Calculated properties

DFT (r2SCAN) run on Li3Au3GeBi2 (Imm2) finished: formation enthalpy = -0.35 eV/atom
DFT (r2SCAN) run on LuAgSeS (I41md) finished: formation enthalpy = -1.40 eV/atom
DFT (r2SCAN) run on SrMgBi2 (#139) finished: formation enthalpy = -0.72 eV/atom
DFT-PBE run on Ca2ZnAlGe2 (#187) finished: formation enthalpy = -0.47 eV/atom
DFT-PBE run on CsIn2As2 (#139) finished: formation enthalpy = -0.32 eV/atom
hybrid DFT (HSE06) run on kalsilite (KAlSiO4) (#173) finished: formation enthalpy = -2.90 eV/atom [observed: formation enthalpy -2131.4 kJ/mol (kalsilite, 298.15 K)]
r2SCAN+rVV10 run on Ra4ZrSe6 (#167) finished: formation enthalpy = -2.12 eV/atom
DFT (r2SCAN) run on CaIn (#221) finished: formation enthalpy = -0.58 eV/atom
r2SCAN+rVV10 run on RbS3 (#5) finished: formation enthalpy = -0.63 eV/atom
r2SCAN+rVV10 run on Ag3In3Te4I4 (#81) finished: formation enthalpy = -0.40 eV/atom
r2SCAN+rVV10 run on YIrC (#47) finished: formation enthalpy = -0.59 eV/atom
r2SCAN+rVV10 run on Tl2MgSiSe4 (#121) finished: formation enthalpy = -0.78 eV/atom
r2SCAN+U run on CeCrF6 (R-3) finished: formation enthalpy = -3.68 eV/atom
r2SCAN+rVV10 run on Ag2IF·H2O (#4) finished: formation enthalpy = -0.90 eV/atom
DFT (r2SCAN) run on ThRe2Si2 (#74) finished: formation enthalpy = -0.61 eV/atom
hybrid DFT (HSE06) run on KScTe2 (#166) finished: formation enthalpy = -1.45 eV/atom